DFT results

| Crystal | System | Method | Remark | Quadrupole coupling eQVzz/h of ⁶¹Ni [MHz] |
|---|---|---|---|---|
| diamond cubic elemental silicon | complex of a Ni interstitial defect and a Zn substitutional (Ni_{i}–Zn_{Si}), charge 0, spin 1, about C3v symmetry, nucleus: Ni with 1 Zn at 2.30 Å and 6 Si at 2.48 to 2.59 Å, part of the defect and with the most spin | DD-PBE0 on HSE06 geometries | not checked against measurements; the ground state is unsure | 11.6 |